{"formula": "Ba2Hf2As3Br3", "sg": "P-6m2, hexagonal", "xc": "DFT (PBEsol)", "electronic density of states near the Fermi level (within about 0.2 eV) [states/eV per atom]": 0.331}
{"formula": "MoAg", "sg": "Cmmm, orthorhombic", "xc": "DFT (r2SCAN)", "electronic density of states near the Fermi level (within about 0.2 eV) [states/eV per atom]": 0.651, "average electron speed at the Fermi level [10⁵ m/s]": 5.983}
{"formula": "ZnTlGe", "sg": "P63mc, hexagonal", "xc": "DFT (PBE)", "electronic density of states near the Fermi level (within about 0.2 eV) [states/eV per atom]": 0.418}
{"formula": "TiPtSiP", "sg": "P4/nmm, tetragonal", "xc": "DFT (PBE)", "electronic density of states near the Fermi level (within about 0.2 eV) [states/eV per atom]": 0.473}
{"formula": "HfTa3", "sg": "P-6m2", "xc": "DFT (PBEsol)", "electronic density of states near the Fermi level (within about 0.2 eV) [states/eV per atom]": 1.338, "average electron speed at the Fermi level [10⁵ m/s]": 3.653}
{"formula": "MnNbSn2", "sg": "P21, monoclinic", "xc": "DFT (r2SCAN)", "electronic density of states near the Fermi level (within about 0.2 eV) [states/eV per atom]": 0.589, "spin polarization around the Fermi energy [%]": -15.84, "maximum spin magnetic moment on a single atom [μB]": 3.615}
{"formula": "Sr2VPtO6", "sg": "P4/mmm, tetragonal", "xc": "LAK", "remark": "doubtful", "electronic density of states near the Fermi level (within about 0.2 eV) [states/eV per atom]": 0.192, "spin polarization around the Fermi energy [%]": 57.23, "maximum spin magnetic moment on a single atom [μB]": 0.625}
{"formula": "L12 Mg3Sn", "xc": "DFT (PBEsol)", "electronic density of states near the Fermi level (within about 0.2 eV) [states/eV per atom]": 0.396, "Hill shear modulus [GPa]": 25.53, "VRH-averaged elastic modulus E [GPa]": 64.66, "second-order elastic constant C11 [GPa]": 83.19, "second-order elastic constant C12 [GPa]": 27.56, "second-order elastic constant C44 [GPa]": 24.11}
{"formula": "Y2MnCoO6", "sg": "P-6m2, hexagonal", "case": "-2% biaxial strain in the (11-20) plane", "xc": "DFT (PBEsol)", "remark": "not the ground state; doubtful: the cells may differ in a second way, such as a distortion that only some of them made, so their differences needn't come from the stated change", "electronic density of states near the Fermi level (within about 0.2 eV) [states/eV per atom]": 0.306, "spin polarization around the Fermi energy [%]": -62.34, "maximum spin magnetic moment on a single atom [μB]": 3.024, "strain energy [meV atom⁻¹]": 3.061, "⟨σ_∥⟩ (tension positive) [GPa]": -4.672}
{"formula": "RuSi2", "sg": "Fm-3m, cubic", "xc": "LAK", "electronic density of states near the Fermi level (within about 0.2 eV) [states/eV per atom]": 0.696, "average electron speed at the Fermi level [10⁵ m/s]": 6.050}
{"formula": "rock salt zirconium(IV) carbide", "case": "at 20 GPa", "xc": "DFT (PBEsol)", "electronic density of states near the Fermi level (within about 0.2 eV) [states/eV per atom]": 0.146, "Drude ħω_p (rms average over x, y and z) [eV]": 3.363, "direction-averaged resistivity scaling figure of merit (ρ_0λ) [10⁻¹⁶ Ω m²]": 28.39}
{"formula": "WMoO6", "sg": "P4/mmm", "case": "at 4 GPa", "xc": "DFT (PBEsol)", "remark": "doubtful", "electronic density of states near the Fermi level (within about 0.2 eV) [states/eV per atom]": 0.081}
{"formula": "CuInO2", "sg": "P4mm", "xc": "DFT (r2SCAN)", "electronic density of states near the Fermi level (within about 0.2 eV) [states/eV per atom]": 0.324}
{"formula": "Si2CGe", "sg": "P-4m2, tetragonal", "case": "-3% uniaxial strain along [100]", "xc": "DFT (r2SCAN)", "electronic density of states near the Fermi level (within about 0.2 eV) [states/eV per atom]": 0.157, "average electron speed at the Fermi level [10⁵ m/s]": 7.190}
{"formula": "Mn6AlGaC2", "sg": "Fm-3m, cubic", "case": "+1.6% uniaxial strain along [111]", "xc": "optB88-vdW", "electronic density of states near the Fermi level (within about 0.2 eV) [states/eV per atom]": 0.781, "spin polarization around the Fermi energy [%]": -39.96, "maximum spin magnetic moment on a single atom [μB]": 1.348}
{"formula": "Ag2NiGeO4", "sg": "Pmm2", "case": "+1% biaxial strain in the (001) plane", "xc": "DFT (PBEsol)", "electronic density of states near the Fermi level (within about 0.2 eV) [states/eV per atom]": 0.296, "spin polarization around the Fermi energy [%]": 22.00, "maximum spin magnetic moment on a single atom [μB]": 0.507, "strain energy [meV atom⁻¹]": 1.729, "⟨σ_∥⟩ (tension positive) [GPa]": 2.468}